| Formula | Space group | Method | Result |
|---|---|---|---|
| H₄Li₂Pd | Cmce, orthorhombic | r²SCAN | rigidity modulus 26 GPa; elastic modulus (E) 67 GPa |
| rock-salt scandium monoselenide | - | isotropic Eliashberg theory in r²SCAN | r2SCAN superconducting transition temperature from isotropic Eliashberg theory 10.1 K |